Computed values

Calculations on NbTbO4 (P2/c, no. 13) with r2SCAN meta-GGA yield an elastic modulus of 186 GPa.

With r2SCAN+U, we obtain for Rh3Pt3Co4Mg3Cu13O26 (R3, no. 146) an elastic modulus of 154 GPa.

With r2SCAN meta-GGA, we obtain for TlPO3 (P-421c, no. 114) an elastic modulus of 20 GPa.